{"compound": "bare Mo(110)", "system": "ordered monolayer of the carboxylic acid C12H24O2 (R-COOH → RCOO* + ½ H2, R = undecyl), 4.77 molecules per nm², 1 per cell", "method": "BEEF-vdW on rev-vdW-DF2 geometries", "remark": "not checked against measurements; a carboxylate has bent over, and binds through its carbon too", "SAM formation energy per molecule vs the unfunctionalized surface and gas-phase precursor (negative if exothermic) [eV]": -2.38}
{"compound": "bare W(110)", "system": "ordered monolayer of the phosphonic acid C10H6F17O3P (R-PO(OH)2 → RPO3* + H2, R = 1H,1H,2H,2H-perfluorodecyl), 2.36 molecules per nm², 1 per cell", "method": "optB88-vdW on rev-vdW-DF2 geometries", "remark": "not checked against measurements", "SAM formation energy per molecule vs the unfunctionalized surface and gas-phase precursor (negative if exothermic) [eV]": -4.43}
{"compound": "bare Co(0001) surface", "system": "ordered monolayer of the phosphonic acid C8H19O3P (R-PO(OH)2 → RPO3H* + ½ H2, R = octyl), 4.76 molecules per nm², 1 per cell", "method": "optB88-vdW on rev-vdW-DF2 geometries", "remark": "not checked against measurements", "SAM formation energy per molecule vs the unfunctionalized surface and gas-phase precursor (negative if exothermic) [eV]": -2.69}
{"compound": "pristine (-111) facet of monoclinic-phase ZrO2", "system": "ordered monolayer of the sulfonic acid C12H26O3S (R-SO3H → RSO3* + H*, R = dodecyl, H* on a surface anion), 4.51 molecules per nm², 2 per cell", "method": "r2SCAN+rVV10 on rev-vdW-DF2 geometries", "remark": "not checked against measurements", "SAM formation energy per molecule vs the unfunctionalized surface and gas-phase precursor (negative if exothermic) [eV]": -3.42}
{"compound": "bare Ru(0001) surface", "system": "ordered monolayer of the alkyne C6H10 (R-C≡CH → RCC* + ½ H2, R = butyl), 3.97 molecules per nm², 1 per cell", "method": "rev-vdW-DF2", "remark": "not checked against measurements", "SAM formation energy per molecule vs the unfunctionalized surface and gas-phase precursor (negative if exothermic) [eV]": -2.82, "ΔE_rxn per unit area (vs uncoated surface + gas, negative if exothermic) [eV/nm²]": -11.2, "work function of the surface without the monolayer [eV]": 5.34}
{"compound": "pristine (-111) facet of monoclinic-phase HfO2", "system": "ordered monolayer of the sulfonic acid C12H26O3S (R-SO3H → RSO3* + H*, R = dodecyl, H* on a surface anion), 2.29 molecules per nm², 1 per cell", "method": "r2SCAN+rVV10 on rev-vdW-DF2 geometries", "remark": "not checked against measurements", "SAM formation energy per molecule vs the unfunctionalized surface and gas-phase precursor (negative if exothermic) [eV]": -4.42}
{"compound": "bare Cu(100)", "system": "ordered monolayer of the thiol C8H18S (R-SH → RS* + ½ H2, R = octyl), 4.51 molecules per nm², 2 per cell", "method": "rev-vdW-DF2", "remark": "not checked against measurements; without the metal adatoms that real thiolates bind", "SAM formation energy per molecule vs the unfunctionalized surface and gas-phase precursor (negative if exothermic) [eV]": -2.01, "ΔE_rxn per unit area (vs uncoated surface + gas, negative if exothermic) [eV/nm²]": -9.1}
{"compound": "clean TiO2 anatase (101)", "system": "ordered monolayer of the thiol C11H22S (R-SH → RS* + H*, R = undec-10-enyl, H* on a surface anion), 2.58 molecules per nm², 1 per cell", "method": "rev-vdW-DF2", "remark": "not checked against measurements; protons moved, so the layer isn't quite the equation's product", "SAM formation energy per molecule vs the unfunctionalized surface and gas-phase precursor (negative if exothermic) [eV]": -1.61, "ΔE_rxn per unit area (vs uncoated surface + gas, negative if exothermic) [eV/nm²]": -4.2}
{"compound": "clean GaN(10-10) surface", "system": "ordered monolayer of the thiol C12H26S (R-SH → RS* + H*, R = dodecyl, H* on a surface anion), 3.04 molecules per nm², 1 per cell", "method": "r2SCAN+rVV10 on rev-vdW-DF2 geometries", "remark": "not checked against measurements", "SAM formation energy per molecule vs the unfunctionalized surface and gas-phase precursor (negative if exothermic) [eV]": -3.85}
{"compound": "pristine (001) facet of monoclinic-phase WO3", "system": "ordered monolayer of the thiol C6H5F9S (R-SH → RS* + H*, R = 1H,1H,2H,2H-perfluorohexyl, H* on a surface anion), 1.84 molecules per nm², 1 per cell", "method": "optB88-vdW on rev-vdW-DF2 geometries", "remark": "not checked against measurements; protons moved, so the layer isn't quite the equation's product", "SAM formation energy per molecule vs the unfunctionalized surface and gas-phase precursor (negative if exothermic) [eV]": -1.65}
{"compound": "hydroxylated (0001) surface of α-quartz SiO2 (geminal silanols, 9.7 OH/nm²)", "system": "ordered monolayer of the silanetriol C8H20O3Si (O-H* + R-Si(OH)3 → O-Si(OH)2R* + H2O, R = octyl), 3.25 molecules per nm², 2 per cell", "method": "optB88-vdW on rev-vdW-DF2 geometries", "remark": "not checked against measurements; the silanes aren't cross-linked", "SAM formation energy per molecule vs the unfunctionalized surface and gas-phase precursor (negative if exothermic) [eV]": -1.29}
{"compound": "clean Cu2O(111) surface", "system": "ordered monolayer of the thiol C8H18S (R-SH → RS* + H*, R = octyl, H* on a surface anion), 4.84 molecules per nm², 3 per cell", "method": "r2SCAN+rVV10 on rev-vdW-DF2 geometries", "remark": "not checked against measurements; a non-stoichiometric surface may be more stable; the molecules pull a cation off the surface, and may etch it", "SAM formation energy per molecule vs the unfunctionalized surface and gas-phase precursor (negative if exothermic) [eV]": -2.39}
{"compound": "bare rutile SnO2(110)", "system": "ordered monolayer of the thiol C4H10S (R-SH → RS* + H*, R = butyl, H* on a surface anion), 4.66 molecules per nm², 2 per cell", "method": "BEEF-vdW on rev-vdW-DF2 geometries", "remark": "not checked against measurements; sensitive to the slab's thickness; the slab's gap closes, so charge may pass between its sides", "SAM formation energy per molecule vs the unfunctionalized surface and gas-phase precursor (negative if exothermic) [eV]": -1.11}
{"compound": "hydroxylated α-Al2O3(0001) surface with 15.3 bridging OH groups per nm²", "system": "ordered monolayer of the aminosilane C6H17NSi (O-H* + R-SiMe2(NMe2) → O-SiMe2R* + HNMe2, R = ethyl), 3.41 molecules per nm², 2 per cell", "method": "BEEF-vdW on rev-vdW-DF2 geometries", "remark": "not checked against measurements", "SAM formation energy per molecule vs the unfunctionalized surface and gas-phase precursor (negative if exothermic) [eV]": 0.76}
{"compound": "clean TiN(100) surface", "system": "ordered monolayer of the sulfonic acid C12H26O3S (R-SO3H → RSO3* + ½ H2, R = dodecyl), 4.48 molecules per nm², 2 per cell", "method": "optB88-vdW on rev-vdW-DF2 geometries", "remark": "not checked against measurements", "SAM formation energy per molecule vs the unfunctionalized surface and gas-phase precursor (negative if exothermic) [eV]": -4.19}
{"compound": "bare Ag(111) surface", "system": "ordered monolayer of the thiol C4H10S (R-SH → RS* + ½ H2, R = butyl), 4.63 molecules per nm², 1 per cell", "method": "rev-vdW-DF2", "remark": "not checked against measurements; without the metal adatoms that real thiolates bind", "SAM formation energy per molecule vs the unfunctionalized surface and gas-phase precursor (negative if exothermic) [eV]": -0.97, "ΔE_rxn per unit area (vs uncoated surface + gas, negative if exothermic) [eV/nm²]": -4.5}